{"compound": "Y3Au3Ag3AlGa2", "space_group": "Imm2", "method": "DFT (r2SCAN)", "remark": "doubtful: the cell and its end members may not have kept one structure", "excess enthalpy over a mechanical mixture of F-43m YAuAgAl and F-43m YAuAgGa [meV/atom]": -6.628}